r2SCAN+rVV10 predicts that a slab model of the orthorhombic Pca21 HfO<sub>2</sub> (001) surface (free-standing, 6 cation layers) (polar axis along c, 1×2 cell, OH⁻ added to the positive face and H⁺ to the negative face, 1 of each per 52 Å² cell) (remark: not checked against measurements; sensitive to the arrangement of H; the k-mesh can miss a band edge) has an E<sub>ea</sub> relative to the bulk conduction-band edge (positively polarised face) of 3.16 eV and an E<sub>ea</sub> relative to the bulk conduction-band edge (negatively polarised face) of 2.41 eV.

r2SCAN+rVV10 gives a free-standing (010) film of 6 cation layers cut from monoclinic (P21/c) ZrO2 (at -1.5% biaxial strain, bare) (remark: not checked against measurements; the k-mesh can miss a band edge) an electron affinity E<sub>vac</sub> − E<sub>C</sub> (bulk E<sub>C</sub>, avg. of both faces) of 3.97 eV.

r2SCAN+rVV10 gives an unsupported (110) nanosheet comprising 6 cationic layers of t-Hf<sub>0.5</sub>Zr<sub>0.5</sub>O<sub>2</sub> (P42/nmc) (orientation given in the axes of a 3.6 × 3.6 × 5.2 Å cell, Hf planes alternating with Zr planes, both faces clean) (remark: not checked against measurements; it may have no barrier to the lower form; only metastable; the k-mesh can miss a band edge) an electron affinity E<sub>vac</sub> − E<sub>C</sub> (bulk E<sub>C</sub>, avg. of both faces) of 3.35 eV.

r2SCAN+rVV10 gives a free-standing (101)-oriented anatase TiO<sub>2</sub> film (I41/amd, 4 cation layers thick) (clean film held at +2% biaxial lattice strain) (remark: not checked against measurements; the k-mesh can miss a band edge) an electron affinity E<sub>vac</sub> − E<sub>C</sub> (bulk E<sub>C</sub>, avg. of both faces) of 5.25 eV.